Calculated properties

Fr2LiCeI6 [Fm-3m] by r2SCAN+U => principal component of the electric field gradient at the francium site 0.00 ×10²¹ V/m², principal component of the electric field gradient at the lithium site 0.00 ×10²¹ V/m², principal component of the electric field gradient at the cerium site 0.00 ×10²¹ V/m², principal component of the electric field gradient at the iodine site 12.9 ×10²¹ V/m², asymmetry parameter of the electric field gradient at I 0.00, I quadrupolar coupling constant CQ (absolute value) 214 MHz
AgCuPtF6 [P4_2nm, No. 102] by r2SCAN+U => number of 4d electrons per silver atom in filled states 9.9, occupied Ag 4d band center relative to the valence band maximum -1.31 eV, number of 3d electrons per copper atom in filled states 9.8, occupied Cu 3d band center relative to the valence band maximum -0.60 eV, number of 5d electrons per platinum atom in filled states 7.5, occupied Pt 5d band center relative to the valence band maximum -4.15 eV
Rb2KMoF6 [Fm-3m, No. 225] by r2SCAN+U => ratio of bulk modulus to shear modulus 2.68, longitudinal sound velocity 3.98 km/s, transverse sound velocity 1.99 km/s, average acoustic velocity 2.23 km/s, characteristic Debye temperature Θ 250 K, minimum lattice contribution to the thermal conductivity 0.63 W m-1 K-1
HfTiB3 [Cmcm, No. 63] by r²SCAN => Bader volume averaged over Hf sites 13.8 Å³, Bader volume averaged over Ti sites 8.7 Å³, Bader volume averaged over B sites 9.6 Å³
CeAc2N3 [Cmc21] by r²SCAN => absolute local spin moment on Ce including SOC 0.69 μ_B
Sc2VInC [P4/mmm, No. 123] by r²SCAN => volume scaling exponent of the magnetic moment 1.48, hydrostatic bulk modulus 113 GPa
PdPt3Sb2 [C2/m, No. 12] by r²SCAN => palladium 4d density of states at the Fermi energy per eV per palladium atom 0.20, platinum 5d density of states at the Fermi energy per eV per platinum atom 0.26, antimony 5s density of states at the Fermi energy per eV per antimony atom 0.083, antimony 5p density of states at the Fermi energy per eV per antimony atom 0.29
SrCuAu4Ga2 [R-3m, No. 166] by r²SCAN => number of 4p electrons per gallium atom in filled states 2.6, mean energy of the filled gallium 4p states measured from the Fermi level -3.48 eV
Ca2ScAu4Ga3 [P-4m2, No. 115] by r²SCAN => first-neighbor distance r(Au–Ga) 2.49 Å, first-neighbor distance r(Sc–Au) 2.73 Å, first-neighbor distance r(Ca–Ga) 3.28 Å
Ba3Zn3In8 [Immm, No. 71] by r²SCAN => reflectance at a wavelength of 450 nm 65 %, reflectance at a wavelength of 550 nm 65 %, reflectance at a wavelength of 633 nm 66 %, reflectance at a wavelength of 650 nm 66 %
GdFeO3-type SRO by r²SCAN => resistivity–mean free path product along the worst axis 25.5 ×10⁻¹⁶ Ω m², transport spin polarisation -100 %
NiIr6Ga5 [Immm] by r²SCAN => free-carrier plasma frequency 3.47 eV, RMS Fermi velocity 4.46 ×10⁵ m/s, product of resistivity and mean free path 26.0 ×10⁻¹⁶ Ω m², ħω_p,min 3.16 eV, ωp,max 3.89 eV, ρλ product along the best axis 19.5 ×10⁻¹⁶ Ω m²
Sc4Ir2Cu [R-3m, No. 166] by r²SCAN => mean atoms-in-molecules (AIM) charge on Sc 1.53 e, mean atoms-in-molecules (AIM) charge on Ir -2.64 e, mean atoms-in-molecules (AIM) charge on Cu -0.83 e
CdCo4O8 [C2/m, No. 12] by r2SCAN+U => first-neighbor distance r(Co–O) 1.86 Å, first-neighbor distance r(Cd–O) 2.32 Å
Na4Fe2(PO4)3 [R-3c, No. 167] by r2SCAN+SOC => magneto-crystalline anisotropy energy density K_MCA -0.99 MJ/m³, E_MCA -0.75 meV per magnetic atom
C17H10Br2F2N6 [P2_1/m, No. 11] by r2SCAN+rVV10 => electron density-of-states effective mass 8.9 m_0, effective density of states in the conduction band at room temperature 6.6e+20 per cm³, ΔE to next CB 0.00 eV, hole effective mass 1.8 m_0, DOS effective mass m*_DOS (holes) 2.8 m_0, effective density of states for holes at room temperature 1.2e+20 per cm³
Ba2Pd2Cu [C2/c] by r²SCAN => Bader volume averaged over Ba sites 27.1 Å³, Bader volume averaged over Pd sites 25.7 Å³, Bader volume averaged over Cu sites 21.8 Å³
BaAg2AsSe4 [I222, No. 23] by r2SCAN+rVV10 => reflectance trough wavelength 430 nm, minimum reflectance of the dip 23 %
TiCoIrPt [Pmmm] by r2SCAN+SOC => magneto-crystalline anisotropy energy density K_MCA 6.29 MJ/m³, E_MCA 2.2 meV per magnetic atom
Na2ScBr5 [Cmcm, No. 63] by r2SCAN+rVV10 => energy above the convex hull 79 meV/atom, crystal binding energy relative to isolated atoms 3.53 eV/atom, D_calc 3.20 g cm⁻³
RbBaUO4 [I4mm, No. 107] by r2SCAN+U => ab-plane effective electron mass 2.1 m_0, electron effective mass along c 21 m_0
Ag2UO2(PO4)2 [C2/m, No. 12] by r²SCAN => total magnetic moment per atom 0.00 μB/atom
Cu2HgSnTe2Se2 [Fmm2] by r2SCAN+rVV10 => principal component of the electric field gradient at the tellurium site 35.7 ×10²¹ V/m², asymmetry parameter of the electric field gradient at Te 0.89, principal component of the electric field gradient at the selenium site 21.8 ×10²¹ V/m², asymmetry parameter of the electric field gradient at Se 0.36
La3ZnGe2 [Pnma] by r²SCAN => Bader volume averaged over La sites 26.4 Å³, Bader volume averaged over Zn sites 20.9 Å³, Bader volume averaged over Ge sites 31.9 Å³
KFeF3 [Cmmm] by r2SCAN+U => total magnetic moment per atom 0.00 μB/atom
Co2RuIr2 [P-3m1, No. 164] by r²SCAN => total magnetic moment per atom 0.00 μB/atom
Mn6CoNi [P4/mmm, No. 123] by r2SCAN+SOC => spin magnetisation 0.80 T
Ba2RhZn [P21/m] by r²SCAN => D(EF) 0.51 per eV per atom
Ba2Sc2Mg15 [R-3m, No. 166] by r²SCAN => free-carrier plasma frequency 2.67 eV, RMS Fermi velocity 3.45 ×10⁵ m/s, product of resistivity and mean free path 26.2 ×10⁻¹⁶ Ω m², ħω_p,min 2.66 eV, ωp,max 2.67 eV, ρλ product along the best axis 26.1 ×10⁻¹⁶ Ω m²
Sr5InS6 [C2/m] by r2SCAN+rVV10 => ΔEf -2.11 eV/atom
BaAgZnIn2 [Imm2, No. 44] by r²SCAN => number of 5s electrons per indium atom in filled states 1.4, mean energy of the filled indium 5s states measured from the Fermi level -5.50 eV, number of 5p electrons per indium atom in filled states 2.7, mean energy of the filled indium 5p states measured from the Fermi level -2.33 eV
YInI6 [C2] by r2SCAN+rVV10 => ΔEf -1.10 eV/atom